Computed values

Q: What does RPBE give for ordered LiTa0.5Nb0.5S3 in R3 (remark: doubtful: it includes the strain energy of another functional's geometry)?
A: The formation energy from the elements is -1.0 eV atom⁻¹.

Q: What does GGA-PBEsol give for Fe2Co in Fmmm?
A: The formation energy from the elements is 0.0 eV atom⁻¹.